the magnesium gallium carbide MgGa2C2 (#187) was studied in SCAN (remark: doubtful: it includes the strain energy of another functional's geometry), where its ΔH_f equals 0.80 eV atom⁻¹.

Within WC, B2 AuZn is found to have a ΔH_f of -0.22 eV atom⁻¹. As measured, AuZn (Pm-3m) has a formation enthalpy of -46.1 kJ/mol (298 K).

Within optB86b-vdW, Ge3N4 (trigermanium tetranitride) (#220) (remark: doubtful: it includes the strain energy of another functional's geometry) is found to have a ΔH_f of -0.14 eV atom⁻¹. Measurements on Ge3N4 (phase not stated) find a formation enthalpy of -65.27 kJ/mol (298 K).

Within PBEsol, Ag2Li3Cl4Br (R3m) is found to have a ΔH_f of -1.30 eV atom⁻¹.

SrCr2Si2O8 (#165) was studied in PBE+U, where its ΔH_f equals -2.79 eV atom⁻¹.

ScAsSe2Te (#160) was studied in PBE+D3(BJ), where its ΔH_f equals -0.80 eV atom⁻¹.

Within PBE, ZrW5N6 (C2/m) (remark: doubtful: it includes the strain energy of another functional's geometry) is found to have a ΔH_f of -0.17 eV atom⁻¹.

Within PBE, Zr2CoGa8 intermetallic (#123) is found to have a ΔH_f of -0.44 eV atom⁻¹.

Within TPSS, the mercury strontium nitride HgSrN (#131) (remark: doubtful: it includes the strain energy of another functional's geometry) is found to have a ΔH_f of -0.08 eV atom⁻¹.

Within PET-MAD-S 1.6 (machine-learned potential), MoC2 (P6222) is found to have a ΔH_f of 1.23 eV atom⁻¹.

Within PET-MAD-S 1.6 (machine-learned potential), Sn2SiGe3 (P3m1) is found to have a ΔH_f of 0.08 eV atom⁻¹.

WSi2 (tungsten silicide) (#191) was studied in PBEsol, where its ΔH_f equals 0.25 eV atom⁻¹. In the lab, WSi2 (I4/mmm) shows a formation enthalpy of -22.4 kcal/mol (298 K).

CdHgZn2Te4 (R3m) was studied in PBEsol, where its ΔH_f equals -0.31 eV atom⁻¹.

NbMoS3Se (#156) was studied in LDA (remark: doubtful: it includes the strain energy of another functional's geometry), where its ΔH_f equals -1.07 eV atom⁻¹.

TiSiO4 (titanium orthosilicate) (#113) was studied in r²SCAN (remark: doubtful: it includes the strain energy of another functional's geometry), where its ΔH_f equals -3.04 eV atom⁻¹.

Ga5AsSb4 (#160) was studied in PBEsol, where its ΔH_f equals -0.14 eV atom⁻¹.